First-principles data

formula & symmetry & case & method & remark & result \\
\hline
Bi1 Fe1 O4 & No. 65 & neutral Bi vacancy, calculated in a cell of 24 atoms & HSE06 & - & mean density of states in a window of roughly ±0.4 eV centred on EF 0.117 states/eV per atom; degree of spin polarisation around EF 35.52 %; net spin magnetic moment per cell 15 μB; largest local spin magnetic moment μ_spin 3.536 μB \\
A15 Fe & No. 223 & neutral Fe vacancy (12-fold site), calculated in a cell of 32 atoms & r2SCAN+rVV10 & - & mean density of states in a window of roughly ±0.4 eV centred on EF 0.637 states/eV per atom; degree of spin polarisation around EF -60.78 %; net spin magnetic moment per cell 84.61 μB; largest local spin magnetic moment μ_spin 2.882 μB \\
Au1 Cu2 In1 S4 & No. 121 & neutral Au vacancy, calculated in a cell of 32 atoms & HSE06 & doubtful: the average over energy may be far from the value at the Fermi level itself, and can even change the other way & mean density of states in a window of roughly ±0.4 eV centred on EF 0.513 states/eV per atom \\
Ti2PdIn & P4/mmm & Ni substituting for Pd, 1 in 8 & PBEsol & - & mean density of states in a window of roughly ±0.4 eV centred on EF 1.160 states/eV per atom \\
Ga2 Mg4 N1 & No. 141 & neutral interstitial N, calculated in a cell of 28 atoms & r2SCAN & - & mean density of states in a window of roughly ±0.4 eV centred on EF 0.185 states/eV per atom \\
Au1 Cu1 La1 Pt1 & No. 36 & - & AM05 & - & mean density of states in a window of roughly ±0.4 eV centred on EF 0.398 states/eV per atom \\
CuIn2 & I41/acd & - & HSE06 & - & mean density of states in a window of roughly ±0.4 eV centred on EF 0.257 states/eV per atom \\
ordered VW0.5Mo0.5Te4 & No. 25 & Se dopant on a Te site (next to 2 Mo and 1 V), on 1 of 16 sublattice sites & rVV10 & - & mean density of states in a window of roughly ±0.4 eV centred on EF 0.580 states/eV per atom; net spin magnetic moment per cell 2.643 μB; largest local spin magnetic moment μ_spin 0.737 μB \\
Fe2Pt3Ni3 & I4122 & neutral Fe-on-Pt antisite (next to 4 Fe, 4 Ni and 4 Pt), 32-atom cell & r2SCAN & - & mean density of states in a window of roughly ±0.4 eV centred on EF 0.625 states/eV per atom; degree of spin polarisation around EF -57.42 %; net spin magnetic moment per cell 43.56 μB; largest local spin magnetic moment μ_spin 3.417 μB \\
Ru1 Sb1 Zr1 & No. 216 & Pb dopant on a Sb site, with 12.5% lead & PBEsol & - & mean density of states in a window of roughly ±0.4 eV centred on EF 1.099 states/eV per atom \\
ordered PdIn0.75Al0.25 & No. 123 & - & N12 & doubtful & mean density of states in a window of roughly ±0.4 eV centred on EF 0.317 states/eV per atom \\
Co3 Ru3 Ti1 W1 & No. 99 & Mo dopant on a Ti site, on 1 of 4 sublattice sites & r2SCAN & - & mean density of states in a window of roughly ±0.4 eV centred on EF 0.980 states/eV per atom \\